DFT results

Compound, System, Functional, Remark, "net GPC (Ir, 400 °C) [atoms/nm²]"
thermal ALD of Ir on Ir(111) using Ir(Me-amd)(CO)2 and CH3CH(CH3)OH, "doses: 10 Pa for 2 s then 100 Pa for 10 s, with 5 s purges, Me-amd: N,N'-dimethylacetamidinate", a mean-field microkinetic model on RPBE//rev-vdW-DF2 (worse than guessing on published processes), "this model missed its lab check; the model has no sink for the precursor's carbon, so any that stays limits growth; self-limited growth, with solid C favoured; growth that counts as self-limited may still rise with the dose", 0.23